compound, system, theory, remark, result
a-InGaZnO4 obtained at a quenching rate of 3 K ps⁻¹, "O atom (bonded to 1 In and 2 Ga; 2.91 Å from the defect) at interstitial H (charge -1; as H on metal; nearest metals Zn at 1.6 Å, Zn at 1.8 Å, Ga at 2.8 Å, Ga at 3.0 Å and In at 3.1 Å)", HSE06 on r²SCAN geometries, such values missed their lab check; a learned potential made the glass; usually not the lowest form at this charge, ¹⁷O QCC (C_Q) 4.14 MHz
amorphous Ga-Zn oxide (Ga:Zn = 1:2), "O atom (bonded to 4 Zn; 3.17 Å from the defect) at an O vacancy (charge +2; the missing O was bonded to 1 Ga and 3 Zn; nearest metals Ga at 2.1 Å, Zn at 2.2 Å, Zn at 2.4 Å, Zn at 3.1 Å and Zn at 3.1 Å)", HSE06 on r²SCAN geometries, such values missed their lab check; a learned potential made the glass, ¹⁷O QCC (C_Q) 2.19 MHz
amorphous In-Zn-O with In:Zn = 1:3, "O atom (bonded to 2 In and 2 Zn; 3.13 Å from the defect) at an O vacancy (charge 0; the missing O was bonded to 1 In and 3 Zn; nearest metals Zn at 1.7 Å, Zn at 1.9 Å, In at 2.2 Å, Zn at 2.4 Å and Zn at 3.1 Å)", LAK on r²SCAN geometries, "such values missed their lab check; a learned potential made the glass; it may ionize in a larger cell; the sign means little, as η is near 1", ¹⁷O QCC (C_Q) -3.06 MHz
amorphous In-Ga-Zn oxide (In:Ga:Zn = 1:1:2), "O atom (bonded to 2 Ga and 1 Zn; 3.62 Å from the defect) at interstitial H (charge -1; as a hydroxyl; nearest metals Ga at 2.5 Å, Zn at 2.8 Å, In at 2.9 Å, Ga at 3.0 Å and Zn at 3.3 Å)", r2SCAN, "such values missed their lab check; a learned potential made the glass; metals trap two of the electrons, and in HSE06 such forms are almost never as stable as charge +1; includes a lasting rearrangement of the glass", ¹⁷O QCC (C_Q) 3.90 MHz; quadrupole asymmetry parameter η 0.32
amorphous In-Ga-O with In:Ga = 1:5, "O atom (bonded to 2 In and 2 Ga; 3.15 Å from the defect) at an O vacancy holding one H (charge +1; as H on metal; the missing O was bonded to 3 Ga; nearest metals Ga at 1.8 Å, Ga at 2.2 Å, Ga at 2.3 Å, Ga at 2.8 Å and Ga at 3.4 Å)", r2SCAN, such values missed their lab check; a learned potential made the glass, ¹⁷O QCC (C_Q) -2.04 MHz; quadrupole asymmetry parameter η 0.38
a-InGaZnO (In:Ga:Zn = 3:1:2), "O atom (bonded to 2 In and 2 Zn; 3.12 Å from the defect) at interstitial H (charge +1; as a hydroxyl; nearest metals In at 2.6 Å, In at 2.7 Å, In at 2.8 Å, Ga at 2.8 Å and In at 2.9 Å)", HSE06 on r²SCAN geometries, such values missed their lab check; a learned potential made the glass, ¹⁷O QCC (C_Q) 2.87 MHz
amorphous In-Ga-Zn oxide (In:Ga:Zn = 5:1:6), "O atom (neighbours Ga at 1.86 Å (which has 4 O), Zn at 1.96 Å (4 O), In at 2.15 Å (5 O), Zn at 2.29 Å (4 O); 2.83 Å from the defect) at an O vacancy (charge +2; the missing O was bonded to 1 In, 1 Ga and 2 Zn; nearest metals In at 2.2 Å, Zn at 2.6 Å, Zn at 2.8 Å, Ga at 2.9 Å and Zn at 3.0 Å)", HSE06 on r²SCAN geometries, such values missed their lab check; a learned potential made the glass; the structure isn't a minimum in HSE06, ¹⁷O QCC (C_Q) 4.78 MHz; quadrupole asymmetry parameter η 0.74
a-InGaZnO (In:Ga:Zn = 2:3:1), "O atom (bonded to 1 In and 2 Ga at 1.91 to 2.13 Å), no defects, quench #1", r²SCAN with semicore states, such values missed their lab check; a learned potential made the glass, ¹⁷O QCC (C_Q) 5.42 MHz
a-InGaZnO (In:Ga:Zn = 1:3:2), "O atom (bonded to 2 Ga and 1 Zn; 2.84 Å from the defect) at an O vacancy holding two H (charge 0; as two H on metals; the missing O was bonded to 2 Ga and 1 Zn; nearest metals Ga at 1.9 Å, Ga at 2.0 Å, Zn at 2.2 Å, Ga at 3.1 Å and Ga at 3.2 Å)", HSE06 on r²SCAN geometries, such values missed their lab check; a learned potential made the glass, ¹⁷O QCC (C_Q) 4.73 MHz
a-InGaZnO (In:Ga:Zn = 2:2:1), "O atom (bonded to 1 In, 1 Ga and 2 Zn at 1.83 to 2.21 Å), no defects, quench #6", r²SCAN with semicore states, such values missed their lab check; a learned potential made the glass, ¹⁷O QCC (C_Q) -3.72 MHz
amorphous Ga-Zn-O with Ga:Zn = 2:1, "O atom (bonded to 3 Ga; 3.15 Å from the defect) at an O vacancy (charge +2; the missing O was bonded to 3 Ga; nearest metals Ga at 2.2 Å, Ga at 2.2 Å, Ga at 2.8 Å, Ga at 3.3 Å and Zn at 3.4 Å)", LAK on r²SCAN geometries, "such values missed their lab check; a learned potential made the glass; includes a lasting rearrangement of the glass; the sign means little, as η is near 1", ¹⁷O QCC (C_Q) 4.27 MHz
amorphous Ga2O3, "O atom (bonded to 3 Ga at 1.84 to 2.06 Å), defect-free, quenched sample 2", r2SCAN, such values missed their lab check; a learned potential made the glass, ¹⁷O QCC (C_Q) 6.27 MHz; quadrupole asymmetry parameter η 0.37
a-InGaZnO (In:Ga:Zn = 1:2:1), "O atom (bonded to 1 In, 1 Ga and 1 Zn; 2.87 Å from the defect) at an O vacancy (charge 0; the missing O was bonded to 3 Ga; nearest metals Ga at 1.6 Å, Ga at 1.6 Å, Ga at 2.4 Å, Ga at 3.2 Å and Zn at 3.4 Å)", HSE06 on r²SCAN geometries, such values missed their lab check; a learned potential made the glass, ¹⁷O QCC (C_Q) 4.89 MHz
a-InGaZnO (In:Ga:Zn = 3:1:1), "O atom (bonded to 3 In and 1 Ga; 3.12 Å from the defect) at an O vacancy (charge 0; the missing O was bonded to 1 In and 2 Ga; nearest metals Ga at 1.6 Å, In at 1.7 Å, Ga at 2.4 Å, Zn at 2.6 Å and In at 3.4 Å)", HSE06 on r²SCAN geometries, such values missed their lab check; a learned potential made the glass, ¹⁷O QCC (C_Q) 3.70 MHz
amorphous In-Ga-Zn oxide (In:Ga:Zn = 2:1:1), "O atom (bonded to 3 In and 1 Ga; to 2 In, 1 Ga and 1 Zn without the defect; 2.55 Å from the defect) at an O vacancy holding two H (charge 0; as two H on metals; the missing O was bonded to 3 In and 1 Zn; nearest metals In at 2.0 Å, In at 2.2 Å, In at 2.3 Å, Zn at 3.1 Å and Ga at 3.6 Å)", r2SCAN, such values missed their lab check; a learned potential made the glass, ¹⁷O QCC (C_Q) 2.38 MHz; quadrupole asymmetry parameter η 0.76
a-InGaZnO (In:Ga:Zn = 4:2:3), "O atom (bonded to 2 Ga and 1 Zn; to 2 Ga and 2 Zn without the defect; 1.96 Å from the defect) at interstitial H (charge +1; as a hydroxyl; nearest metals Ga at 2.4 Å, Zn at 2.5 Å, In at 2.5 Å, Zn at 2.7 Å and In at 2.7 Å)", HSE06 on r²SCAN geometries, such values missed their lab check; a learned potential made the glass, ¹⁷O QCC (C_Q) 3.94 MHz